{"formula": "InBSb2", "sg": "P-4m2", "xc": "hybrid DFT (HSE06)", "Hill shear modulus [GPa]": 35.98, "Hill-averaged Young's modulus [GPa]": 91.26, "C11 [GPa]": 118.4, "C12 [GPa]": 28.75, "C13 [GPa]": 45.22, "C33 [GPa]": 116.7}
{"formula": "Ba2Er2O5", "sg": "C2/m", "xc": "MACE-MPA-0 (machine-learned potential)", "Hill shear modulus [GPa]": 42.44, "Hill-averaged Young's modulus [GPa]": 111.7, "Hill-averaged Poisson ratio": 0.316, "polycrystalline longitudinal sound velocity [km/s]": 4.656, "polycrystalline transverse sound velocity [km/s]": 2.416, "Debye temperature from elastic constants [K]": 310.2}
{"formula": "MgCd2S3", "sg": "P-3m1", "xc": "DFT (PBEsol)", "Hill shear modulus [GPa]": 41.53, "Hill-averaged Young's modulus [GPa]": 106.6, "C11 [GPa]": 137.3, "C12 [GPa]": 52.44, "C13 [GPa]": 56.09}
{"formula": "MnCdZnO3", "sg": "P-3m1", "xc": "SevenNet-l3i5 (machine-learned potential)", "remark": "not the ground state", "Hill shear modulus [GPa]": 43.67, "Hill-averaged Young's modulus [GPa]": 118.8, "C11 [GPa]": 195.8, "C12 [GPa]": 115.3, "C13 [GPa]": 106.1, "C33 [GPa]": 237.4}
{"formula": "SbScF6", "sg": "R-3", "xc": "DFT (PBEsol)", "Hill shear modulus [GPa]": 14.08, "Hill-averaged Young's modulus [GPa]": 26.64, "C11 [GPa]": 26.52, "C12 [GPa]": -13.39, "C13 [GPa]": 6.15}
{"formula": "ordered Hg0.4Mg0.6S", "sg": "R3m", "xc": "PET-OMat-S (machine-learned potential)", "Hill shear modulus [GPa]": 18.08, "Hill-averaged Young's modulus [GPa]": 48.70, "C11 [GPa]": 79.51, "C12 [GPa]": 45.16, "C13 [GPa]": 35.90, "C33 [GPa]": 83.87}
{"formula": "TiRuGe", "sg": "P63/mmc", "xc": "DFT (PBEsol)", "Hill shear modulus [GPa]": 44.93, "Hill-averaged Young's modulus [GPa]": 125.5, "C11 [GPa]": 325.6, "C12 [GPa]": 217.3, "C13 [GPa]": 112.9, "C33 [GPa]": 307.1}
{"formula": "MgIn2Se2S2", "sg": "P1", "xc": "PET-MAD-S 1.6 (machine-learned potential)", "Hill shear modulus [GPa]": 16.42, "Hill-averaged Young's modulus [GPa]": 42.01, "max. Γ phonon freq. (computed cell) [cm⁻¹]": 338.9, "ΔE_mix vs. I-4 MgIn2Se4 and I-4 MgIn2S4 [meV per atom]": 2.038, "Hill-averaged Poisson ratio": 0.279, "polycrystalline longitudinal sound velocity [km/s]": 3.590}
{"formula": "Sr4In6O12Te", "sg": "I-43m", "xc": "DFT (PBEsol)", "Hill shear modulus [GPa]": 10.73, "Hill-averaged Young's modulus [GPa]": 30.44, "C11 [GPa]": 70.39, "C12 [GPa]": 58.52, "C44 [GPa]": 15.93}
{"formula": "CuCNSe", "sg": "R3m", "xc": "PET-OMat-S+D3(BJ) (machine-learned potential)", "Hill shear modulus [GPa]": 13.55, "Hill-averaged Young's modulus [GPa]": 37.23, "C11 [GPa]": 53.59, "C12 [GPa]": 32.87, "C13 [GPa]": 34.13, "C33 [GPa]": 193.5}
{"formula": "ScIn3O4Cl2Br2", "sg": "Fmm2", "xc": "rVV10", "Hill shear modulus [GPa]": 21.94, "Hill-averaged Young's modulus [GPa]": 55.12, "max. Γ phonon freq. (computed cell) [cm⁻¹]": 588.9, "ΔE_mix vs. Pmm2 Sc2O2ClBr and Pmm2 In2O2ClBr [meV per atom]": 21.07, "Hill-averaged Poisson ratio": 0.256}
{"formula": "WVSiGe3", "sg": "Amm2", "xc": "PET-OMat-S (machine-learned potential)", "Hill shear modulus [GPa]": 116.9, "Hill-averaged Young's modulus [GPa]": 280.0, "Hill-averaged Poisson ratio": 0.198, "polycrystalline longitudinal sound velocity [km/s]": 5.864, "polycrystalline transverse sound velocity [km/s]": 3.599, "Debye temperature from elastic constants [K]": 482.3}